First-principles data

Formula, Symmetry, System, Theory, Result
Al3AsTe3, C2221, carriers: holes, "HSE06 with spin-orbit coupling where it matters, averaged at 300 K, over all directions", avg. mh* at the HSE06 level 0.58 m_0
In2Se5, "C2/c, monoclinic", -, r2SCAN+rVV10, formation energy -0.5 eV per atom